Calculated properties

Crystal & Space group & System & Functional & Remark & Net moment [μB per atom] & expt. \\
\hline
monoclinic AgCuCr$_{2}$Se$_{4}$ & Cm & - & PBE & - & 0.75 & - \\
monoclinic ZnMnTe$_{2}$ & C2/m & - & PBE & - & 0.00 & - \\
cubic MgCr$_{2}$Se$_{4}$ & Fd$\bar{3}$m & at a pressure of 5 GPa & PBE & - & 0.86 & - \\
cubic Lu$_{6}$Ni$_{8}$Zn$_{15}$ & Fm$\bar{3}$m & - & PBE & - & 0.00 & - \\
tetragonal CoCuAl$_{2}$ & P4/mmm & - & WC & - & 0.11 & - \\
FePS3 & - & sheet & PBEsol & - & 0.72 & - \\
tetragonal RbCuMnS$_{2}$ & I$\bar{4}$m2 & ε$_{biax}$ = +1% in the (100) plane & PBEsol & - & 0.00 & - \\
tetragonal CuF & I4/mmm & - & PBEsol & - & 0.04 & - \\
Ni$_4$Pt$_2$RuCo & Pmmm, no. 47 & - & LDA & - & 0.28 & - \\
tetragonal BaSrTiRuO$_{6}$ & P4mm & ε$_{biax}$ = -2.25% in the (110) plane & LAK & doubtful & 0.20 & - \\
monoclinic CoRu$_{3}$Si$_{4}$ & Pm & - & r2SCAN & - & 0.12 & - \\
AgCo7O8 & R-3m & -1.5% uniaxial strain along [0001] & PBE & - & 0.02 & - \\
orthorhombic CoPtNi$_{2}$ & Pmmm & - & r2SCAN & - & 0.95 & - \\
orthorhombic Ni$_{3}$Pd$_{3}$InSn & Pmm2 & - & LAK & - & 0.29 & - \\
K4CuP2 & R-3m & - & PBEsol+D3 & - & 0.14 & - \\
tetragonal Mn$_{3}$Co$_{3}$Pt$_{2}$ & P4mm & ε$_{biax}$ = -1% in the (001) plane & PBE & not the ground state & 2.07 & - \\
monoclinic Mn$_{2}$STe & Pm & -0.75% [100] uniaxial strain & PBEsol & - & 0.00 & - \\
trigonal CoIr$_{2}$ & P$\bar{3}$m1 & ε$_{biax}$ = +1% in the (0001) plane & PBE & - & 0.53 & - \\
hexagonal IrRu$_{2}$Co & P$\bar{6}$m2 & - & PBE & doubtful & 0.31 & - \\
trigonal CdMn$_{3}$Se$_{4}$ & P3m1 & ε$_{biax}$ = +1.6% in the (0001) plane & optB86b-vdW+U & - & 1.88 & - \\
hexagonal Sc$_{2}$CuS$_{3}$Se & P$\bar{6}$m2 & ε = +1.5% along [11$\bar{2}$0], all other strain components zero & PBE+D3(BJ) & - & 0.06 & - \\
Mn4Te3Se & Pm-3m & - & LDA & not the ground state & 2.16 & - \\
cubic Mn$_{6}$MgInC$_{2}$ & Fm$\bar{3}$m & spin-polarized, FM & LDA & - & 0.92 & - \\
monoclinic MnFe$_{2}$CoNi$_{8}$ & C2/m & ε = +2% along [100], all other strain components zero & PBEsol & - & 1.28 & - \\
hexagonal Co$_{4}$GeSn & P$\bar{6}$m2 & - & PBE & - & 0.39 & - \\
tetragonal AlTaCo$_{6}$ & P4/mmm & - & PBE & - & 0.69 & - \\
MoTiSr$_2$O$_6$ & I4/m, no. 87 & - & PBE & doubtful & 0.04 & - \\
Sr2FeO3Cl & P4/nmm & spins alternating (100) planes & PBEsol & - & 0.00 & - \\
cubic CoAuCuIn & F$\bar{4}$3m & - & LDA & - & 0.10 & - \\
L21 MoCo$_{2}$Si & - & - & WC & - & 0.59 & - \\
monoclinic RuRhCo$_{2}$ & Cm & ε$_{biax}$ = +2% in the (010) plane & PBE & - & 0.83 & - \\
B20 MnSi & P2$_{1}$3 & ε$_{biax}$ = +3% in the (111) plane & LDA & - & 0.69 & unstrained MnSi (B20, P213): saturation moment per atom 0.2 μB (spontaneous moment per Mn; helimagnetic in zero field) \\